Calculated properties

formula & case & method & remark & adsorption energy (negative if bound) [eV] \\
\hline
MeOH adsorbed on dried amorphous SiO2, with strained, exposed Si and 1.4 free OH per nm² & coverage 0.69 per nm², intact & r2SCAN+rVV10 & this method missed its lab check; one small patch, and a learned potential made the glass; the surface is metastable, as it has a lower form & -1.32 \\